First-principles data

- MgO (Fm-3m), Ga on Mg's site next to Sc on Mg's site, charge +1, spin 1/2, about C2v symmetry, nucleus: Mg with 6 O at 2.08 to 2.11 Å, 4.13 Å from the atom with the most spin, mean of 2 alike: r2SCAN on HSE06 geometries (remark: this charge is never the stable one; the isotropic part lacks core polarization) isotropic ²⁵Mg hyperfine coupling a -4.57 MHz, axial ²⁵Mg hyperfine coupling b (A∥ = a + 2b) -0.26 MHz